Calculated properties

TiSrBaTe2Se2 (space group P21); HSE06; mean nearest-neighbour distance of Se: 2.345 Å; mean nearest-neighbour distance of Te: 2.609 Å
Y2H2Te3Se (space group Pm); HSE06+D3; mean nearest-neighbour distance of Se: 2.899 Å; mean nearest-neighbour distance of Te: 2.088 Å
RbLi2PSe2S2 (space group Fmm2); r²SCAN; mean nearest-neighbour distance of Se: 2.217 Å
Ba2Mg2SeS3 (space group Pmm2); HSE06; mean nearest-neighbour distance of Se: 2.595 Å
ordered AgHgPSe2.5S1.5 (space group P1); r²SCAN; mean nearest-neighbour distance of Se: 2.229 Å
LiSe8 (space group C2/m); rVV10; mean nearest-neighbour distance of Se: 2.235 Å
ordered Fr2Se0.5S2.5 (space group Cm); r²SCAN; mean nearest-neighbour distance of Se: 2.230 Å; mean nearest-neighbour distance of S: 2.145 Å
Sn2SrCs2Se2S2 (space group C2/m); HSE06; mean nearest-neighbour distance of Se: 2.757 Å; mean nearest-neighbour distance of S: 2.515 Å
ZnPSe2S (space group P-1); HSE06+D3; mean nearest-neighbour distance of Se: 2.184 Å
AlLaSeS (space group Pm); HSE06; mean nearest-neighbour distance of Se: 2.572 Å; mean nearest-neighbour distance of S: 2.428 Å
ZnC4H4Se3S (space group P1); r²SCAN; mean nearest-neighbour distance of Se: 1.833 Å
K2HSeI (space group P21/m); r²SCAN; mean nearest-neighbour distance of Se: 1.470 Å